BaSrCu4Te4 (P21/m), interstitial H / the study of a defect (r2SCAN, against HSE06's band edges) / E_f(defect) at E_F = (E_V + E_C)/2 for the most favorable chemical potentials: 1.32 eV
Zr2Ti19Al39 (Pmmm) / r2SCAN / maximum local moment m_max: 0.51 μB / magnitude of the spin polarisation of the Fermi-level density of states: 2 %
MgRh2Sn2 (P-3m1) / r2SCAN / V/N: 18.6 Å^3/atom
CaPt4P6 (R-3) / r2SCAN / G-modulus: 82 GPa / Young's modulus: 211 GPa